First-principles data

When Sc$_{2}$Pd$_{2}$Zn in No. 71 is calculated with r2SCAN (remark: metallic, and in good metals electrons carry most of the heat), the Wiedemann–Franz electronic thermal conductivity at room temperature is 27 W/(m K), the K/μ is 3.24, the speed of sound (longitudinal) is 4.87 km/s, the transverse acoustic velocity is 2.28 km/s, the v$_{m}$ is 2.56 km/s, the Debye temperature is 291 K and the minimal lattice thermal conductivity (k$_{min}$) is 0.76 W/(m K). We ran r2SCAN on LuTiGe in No. 129 (remark: metallic, and in good metals electrons carry most of the heat) and found that its Wiedemann–Franz electronic thermal conductivity at room temperature is 17 W/(m K), its K/μ is 1.55, its speed of sound (longitudinal) is 4.74 km/s, its transverse acoustic velocity is 2.79 km/s, its v$_{m}$ is 3.09 km/s, its Debye temperature is 340 K and its minimal lattice thermal conductivity (k$_{min}$) is 0.78 W/(m K). When VMoSi$_{4}$ in No. 12 is calculated with r2SCAN (remark: metallic, and in good metals electrons carry most of the heat), the Wiedemann–Franz electronic thermal conductivity at room temperature is 41 W/(m K), the K/μ is 1.23, the speed of sound (longitudinal) is 8.74 km/s, the transverse acoustic velocity is 5.46 km/s, the v$_{m}$ is 6.02 km/s, the Debye temperature is 762 K and the minimal lattice thermal conductivity (k$_{min}$) is 2.0 W/(m K). When Sc2Ru12P7 in P-6 is calculated with r2SCAN (remark: metallic, and in good metals electrons carry most of the heat), the Wiedemann–Franz electronic thermal conductivity at room temperature is 7.3 W/(m K), the K/μ is 2.36, the speed of sound (longitudinal) is 6.63 km/s, the transverse acoustic velocity is 3.45 km/s, the v$_{m}$ is 3.86 km/s, the Debye temperature is 479 K and the minimal lattice thermal conductivity (k$_{min}$) is 1.3 W/(m K). When WMoRhPt in No. 47 is calculated with r2SCAN (remark: metallic, and in good metals electrons carry most of the heat), the Wiedemann–Franz electronic thermal conductivity at room temperature is 46 W/(m K), the K/μ is 1.85, the speed of sound (longitudinal) is 5.72 km/s, the transverse acoustic velocity is 3.21 km/s, the v$_{m}$ is 3.57 km/s, the Debye temperature is 433 K and the minimal lattice thermal conductivity (k$_{min}$) is 1.1 W/(m K). When Sc$_{3}$GeN$_{2}$ in No. 194 is calculated with r2SCAN (remark: metallic, and in good metals electrons carry most of the heat), the Wiedemann–Franz electronic thermal conductivity at room temperature is 22 W/(m K), the K/μ is 1.38, the speed of sound (longitudinal) is 7.96 km/s, the transverse acoustic velocity is 4.83 km/s, the v$_{m}$ is 5.34 km/s, the Debye temperature is 659 K and the minimal lattice thermal conductivity (k$_{min}$) is 1.7 W/(m K). When V2RhC in R-3m is calculated with r2SCAN (remark: metallic, and in good metals electrons carry most of the heat), the Wiedemann–Franz electronic thermal conductivity at room temperature is 29 W/(m K), the K/μ is 2.26, the speed of sound (longitudinal) is 7.18 km/s, the transverse acoustic velocity is 3.79 km/s, the v$_{m}$ is 4.23 km/s, the Debye temperature is 560 K and the minimal lattice thermal conductivity (k$_{min}$) is 1.6 W/(m K). We ran r2SCAN on Nd$_{2}$MgGe$_{2}$ in No. 127 (remark: metallic, and in good metals electrons carry most of the heat) and found that its Wiedemann–Franz electronic thermal conductivity at room temperature is 13 W/(m K), its K/μ is 1.34, its speed of sound (longitudinal) is 4.76 km/s, its transverse acoustic velocity is 2.91 km/s, its v$_{m}$ is 3.21 km/s, its Debye temperature is 329 K and its minimal lattice thermal conductivity (k$_{min}$) is 0.70 W/(m K). We ran r2SCAN on Er$_{3}$Ir$_{3}$Ga$_{8}$ in No. 71 (remark: metallic, and in good metals electrons carry most of the heat) and found that its Wiedemann–Franz electronic thermal conductivity at room temperature is 11 W/(m K), its K/μ is 1.90, its speed of sound (longitudinal) is 4.19 km/s, its transverse acoustic velocity is 2.33 km/s, its v$_{m}$ is 2.59 km/s, its Debye temperature is 297 K and its minimal lattice thermal conductivity (k$_{min}$) is 0.73 W/(m K). When VGe in P213 is calculated with r2SCAN (remark: metallic, and in good metals electrons carry most of the heat), the Wiedemann–Franz electronic thermal conductivity at room temperature is 23 W/(m K), the K/μ is 2.16, the speed of sound (longitudinal) is 6.12 km/s, the transverse acoustic velocity is 3.27 km/s, the v$_{m}$ is 3.66 km/s, the Debye temperature is 450 K and the minimal lattice thermal conductivity (k$_{min}$) is 1.2 W/(m K). We ran r2SCAN on Y4Rh9Ge5 in R-3m (remark: metallic, and in good metals electrons carry most of the heat) and found that its Wiedemann–Franz electronic thermal conductivity at room temperature is 15 W/(m K), its K/μ is 2.09, its speed of sound (longitudinal) is 5.52 km/s, its transverse acoustic velocity is 2.98 km/s, its v$_{m}$ is 3.33 km/s, its Debye temperature is 385 K and its minimal lattice thermal conductivity (k$_{min}$) is 0.97 W/(m K). We ran r2SCAN on MgRh2ZnGa2 in P-3m1 (remark: metallic, and in good metals electrons carry most of the heat) and found that its Wiedemann–Franz electronic thermal conductivity at room temperature is 38 W/(m K), its K/μ is 3.43, its speed of sound (longitudinal) is 4.76 km/s, its transverse acoustic velocity is 2.18 km/s, its v$_{m}$ is 2.46 km/s, its Debye temperature is 301 K and its minimal lattice thermal conductivity (k$_{min}$) is 0.86 W/(m K). When Ag$_{5}$Sn in No. 5 is calculated with r2SCAN (remark: metallic, and in good metals electrons carry most of the heat), the PBEsol Wiedemann-Franz electronic thermal conductivity κ$_{el}$ at room temperature is 81 W/(m K), the K/μ is 4.55, the speed of sound (longitudinal) is 3.49 km/s, the transverse acoustic velocity is 1.44 km/s, the v$_{m}$ is 1.63 km/s, the Debye temperature is 184 K and the minimal lattice thermal conductivity (k$_{min}$) is 0.51 W/(m K). When HfAg in No. 129 is calculated with r2SCAN (remark: metallic, and in good metals electrons carry most of the heat), the Wiedemann–Franz electronic thermal conductivity at room temperature is 43 W/(m K), the K/μ is 2.34, the speed of sound (longitudinal) is 4.02 km/s, the transverse acoustic velocity is 2.10 km/s, the v$_{m}$ is 2.35 km/s, the Debye temperature is 261 K and the minimal lattice thermal conductivity (k$_{min}$) is 0.64 W/(m K). When W$_{3}$Mo$_{5}$ in No. 65 is calculated with r2SCAN (remark: metallic, and in good metals electrons carry most of the heat), the Wiedemann–Franz electronic thermal conductivity at room temperature is 120 W/(m K), the K/μ is 2.07, the speed of sound (longitudinal) is 5.93 km/s, the transverse acoustic velocity is 3.22 km/s, the v$_{m}$ is 3.59 km/s, the Debye temperature is 426 K and the minimal lattice thermal conductivity (k$_{min}$) is 1.1 W/(m K). We ran r2SCAN on Pd3B in P6322 (remark: metallic, and in good metals electrons carry most of the heat) and found that its Wiedemann–Franz electronic thermal conductivity at room temperature is 66 W/(m K), its K/μ is 3.76, its speed of sound (longitudinal) is 4.92 km/s, its transverse acoustic velocity is 2.18 km/s, its v$_{m}$ is 2.46 km/s, its Debye temperature is 309 K and its minimal lattice thermal conductivity (k$_{min}$) is 0.92 W/(m K).